Simulation summary

DFT (PBEsol) run on CdMnZnTe3 (space group Imm2), (010) surface, 8.8 Å film finished: magnetic moment = 0.83 μB per atom
optB88-vdW run on rhombohedral FePd(11-20) slab (space group No. 166), 9.3 Å film finished: magnetic moment = 1.60 μB per atom
vdW-DF-C09 run on tetragonal Fe2CoNi (space group No. 123) finished: magnetic moment = 1.28 μB per atom
WC run on orthorhombic Fe2CoPt (space group No. 63) finished: magnetic moment = 1.87 μB per atom